First-principles data

At the GGA-PBEsol level, NaCuC2 (#123) shows a bulk modulus of 46 GPa.
According to GGA-PBEsol, barium disulfide (#140) has an energy of formation of -1.47 eV per atom.